1. rhombohedral MgZnSeTe in R3m, biaxial ε∥ = +0.8%, (0001) plane: SevenNet-l3i5 (machine-learned potential) mean atomic volume 28.8 A^3/atom
2. GeSi3 in P2/m, -1.5% biaxial strain in the (010) plane, other dimensions held: HISS calculated lowest direct band-gap energy E_dir 0.924 eV, E(ε) − E(0) 7.527 meV/atom, average in-plane normal stress (+ tensile, − compressive) -4.056 GPa